Formula, Case, Method, ⟨v_F⟩ [×10⁵ m/s]
alpha-ThSi2-type calcium disilicide, r2SCAN structure, LAK, 7.67